Simulation summary

DFT (PBE) run on Mg2Bi (space group P-6m2) finished: density of states within about 0.2 eV of the Fermi level = 0.542 states/eV per atom, mean Fermi velocity = 8.543 10⁵ m/s, energy relative to the P6/mmm structure = -52.42 meV/atom
SevenNet-l3i5 (machine-learned potential) run on Cs2AuBiBr6 (space group P4/mmm) (remark: without LO-TO splitting) finished: highest zone-center phonon frequency = 127 cm-1
DFT (PBEsol) run on Ti (space group P6/mmm) finished: lattice constant a = 4.513 Å, lattice constant c = 2.797 Å, density = 4.834 g/cm³, mean distance to the nearest neighbour = 2.669 Å, shortest distance from Ti to another atom = 2.605 Å; vs expt.: a = 4.625, c = 2.813 Å (ω); Ti (P63/mmc): density = 4.5 g/cm³ (wire)
DFT (PBE) run on HoFe4Al8 (space group I4/mmm) finished: volume = 14.6 Å³/atom